Calculated properties

At the ωB97M-V//ωB97X-D3(BJ) level, gaseous TiCp(NH2)2 (name: diamido(cyclopentadienyl)titanium) shows an E(cation//cation) − E(cation//neutral) of -0.16 eV. At the ωB97M-V//ωB97X-D3(BJ) level, gaseous SnMeF3 (name: trifluoro(methyl)tin) shows an E(cation//cation) − E(cation//neutral) of -1.02 eV and a ΔE<sub>relax</sub> (anion, neutral geometry → anion geometry) of -1.11 eV. According to ωB97M-V//ωB97X-D3(BJ), gaseous tBuNHNH2 (name: tert-butylhydrazine) has an E(cation//cation) − E(cation//neutral) of -1.73 eV. At the ωB97M-V//ωB97X-D3(BJ) level, gaseous Se(iPr)2 (name: diisopropylselenium) shows an E(cation//cation) − E(cation//neutral) of -0.06 eV. According to ωB97M-V//ωB97X-D3(BJ), gaseous Ti(SMe)4 (name: tetrakis(methanethiolato)titanium) has a cation relaxation energy (E<sub>rearranged</sub> − E<sub>neutral</sub> geometry) of -0.64 eV and a ΔE<sub>relax</sub> (anion, neutral geometry → anion geometry) of -0.55 eV. At the ωB97M-V//ωB97X-D3(BJ) level, gaseous Ru(acac)2(CO)2 (name: bis(acetylacetonato)dicarbonylruthenium) shows an E(cation//cation) − E(cation//neutral) of -0.54 eV. At the ωB97M-V//ωB97X-D3(BJ) level, gaseous OBr2 (name: oxygen dibromide) shows an E(cation//cation) − E(cation//neutral) of -0.09 eV and a ΔE<sub>relax</sub> (anion, neutral geometry → anion geometry) of -1.00 eV. At the ωB97M-V//ωB97X-D3(BJ) level, gaseous Ir(CO)3 (name: tricarbonyliridium) shows an E(cation//cation) − E(cation//neutral) of -0.39 eV and a ΔE<sub>relax</sub> (anion, neutral geometry → anion geometry) of -0.64 eV. At the ωB97M-V//ωB97X-D3(BJ) level, gaseous SiMe(NMe2)2 (name: bis(dimethylamido)(methyl)silicon) shows an E(cation//cation) − E(cation//neutral) of -1.38 eV and a ΔE<sub>relax</sub> (anion, neutral geometry → anion geometry) of -0.73 eV. At the ωB97M-V//ωB97X-D3(BJ) level, gaseous AlHMe2 (name: hydridodimethylaluminium (DMAH)) shows an E(cation//cation) − E(cation//neutral) of -0.82 eV. According to ωB97M-V//ωB97X-D3(BJ), gaseous B(OiPr) (name: isopropoxoboron) has an E(cation//cation) − E(cation//neutral) of -0.38 eV. According to ωB97M-V//ωB97X-D3(BJ), gaseous GaOBr (name: bromooxogallium) has an E(cation//cation) − E(cation//neutral) of -0.24 eV and a ΔE<sub>relax</sub> (anion, neutral geometry → anion geometry) of -1.02 eV. At the ωB97M-V//ωB97X-D3(BJ) level, gaseous LaCl3(OMe2) (name: trichloro(dimethyl ether)lanthanum) shows an E(cation//cation) − E(cation//neutral) of -1.20 eV. According to ωB97M-V//ωB97X-D3(BJ), gaseous In(vinyl)3 (name: trivinylindium) has an E(cation//cation) − E(cation//neutral) of -0.99 eV and a ΔE<sub>relax</sub> (anion, neutral geometry → anion geometry) of -0.40 eV. According to ωB97M-V//ωB97X-D3(BJ), gaseous TeH(OEt) (name: ethoxohydridotellurium) has an E(cation//cation) − E(cation//neutral) of -0.35 eV. At the ωB97M-V//ωB97X-D3(BJ) level, gaseous AlH(SMe) (name: hydrido(methanethiolato)aluminium) shows an E(cation//cation) − E(cation//neutral) of -0.82 eV and a ΔE<sub>relax</sub> (anion, neutral geometry → anion geometry) of -0.40 eV. According to ωB97M-V//ωB97X-D3(BJ), gaseous V(OiPr)3 (name: triisopropoxovanadium) has an E(cation//cation) − E(cation//neutral) of -0.89 eV and a ΔE<sub>relax</sub> (anion, neutral geometry → anion geometry) of -0.75 eV. According to ωB97M-V//ωB97X-D3(BJ), gaseous B(SiMe3)Cl2 (name: dichloro(trimethylsilyl)borane) has an E(cation//cation) − E(cation//neutral) of -0.86 eV and a ΔE<sub>relax</sub> (anion, neutral geometry → anion geometry) of -0.36 eV. At the ωB97M-V//ωB97X-D3(BJ) level, gaseous MgCp(SMe) (name: (cyclopentadienyl)(methanethiolato)magnesium) shows an E(cation//cation) − E(cation//neutral) of -0.20 eV. According to ωB97M-V//ωB97X-D3(BJ), gaseous SOCl2 (name: thionyl chloride) has an E(cation//cation) − E(cation//neutral) of -0.38 eV and a ΔE<sub>relax</sub> (anion, neutral geometry → anion geometry) of -1.93 eV. At the ωB97M-V//ωB97X-D3(BJ) level, gaseous GaMeCl2 (name: dichloro(methyl)gallium) shows an E(cation//cation) − E(cation//neutral) of -0.74 eV. At the ωB97M-V//ωB97X-D3(BJ) level, gaseous SO (name: sulfur monoxide) shows an E(cation//cation) − E(cation//neutral) of -0.15 eV and a ΔE<sub>relax</sub> (anion, neutral geometry → anion geometry) of -0.16 eV. At the ωB97M-V//ωB97X-D3(BJ) level, gaseous AlMeI2 (name: diiodo(methyl)aluminium) shows an E(cation//cation) − E(cation//neutral) of -0.58 eV. At the ωB97M-V//ωB97X-D3(BJ) level, gaseous SiF3 (name: silicon trifluoride) shows an E(cation//cation) − E(cation//neutral) of -1.54 eV and a ΔE<sub>relax</sub> (anion, neutral geometry → anion geometry) of -0.74 eV.